Calculated properties

When Y2RePt3Si4 (P-4m2) is calculated with DFT-PBEsol, the heat of formation is -1.03 eV/atom.
We ran AM05 on ScNi2Ga7 (I4/mmm) (remark: doubtful: it includes the strain energy of another functional's geometry) and found that its heat of formation is -0.46 eV/atom.
We ran r2SCAN+D4 on orthorhombic C₇H₉N (Fdd2) and found that its heat of formation is -0.12 eV/atom.
We ran AM05 on orthorhombic Nb₃Ir₄Ge₄ (Immm) (remark: doubtful: it includes the strain energy of another functional's geometry) and found that its heat of formation is -0.35 eV/atom.
We ran MS-PBEl on rhombohedral Ca₂TaHfO₆ (R3) (remark: doubtful: it includes the strain energy of another functional's geometry) and found that its heat of formation is -3.00 eV/atom.
When Ca2In (I4/mmm) is calculated with DFT-r2SCAN, the heat of formation is -0.40 eV/atom.
When orthorhombic BaSr₂MgTe₄ (Imma) is calculated with DFT-HSE06, the heat of formation is -1.64 eV/atom.
When Zr2CrAu (P4/mmm) is calculated with SCAN (remark: doubtful: it includes the strain energy of another functional's geometry), the heat of formation is -0.28 eV/atom.
We ran DFT-HSE06 on hexagonal Ta₂MoS₄Se₂ (P6̄m2) (remark: doubtful: it includes the strain energy of another functional's geometry) and found that its heat of formation is -1.01 eV/atom.
We ran DFT-HSE06 on tetragonal PbPtO₄ (I4₁md) and found that its heat of formation is -0.64 eV/atom.
When orthorhombic Y₂NiGe₆ (Amm2) is calculated with r2SCAN-L (remark: doubtful: it includes the strain energy of another functional's geometry), the heat of formation is -0.50 eV/atom.
When NbZrPt2S8 (C2/m) is calculated with rVV10, the heat of formation is -0.93 eV/atom.
We ran DFT-r2SCAN on Ti2Nb4Ni9 (Cm) and found that its heat of formation is -0.17 eV/atom.
We ran RPA@r2SCAN on Hf2S3Te (P3m1) and found that its heat of formation is -1.57 eV/atom.
When tetragonal Co₅NiCu (I4mm) is calculated with DFT-PBEsol, the heat of formation is 0.06 eV/atom.
We ran MACE-MPA-0 (machine-learned potential) on monoclinic K₂Na₂CuPdS₄ (Cm) and found that its heat of formation is -0.80 eV/atom.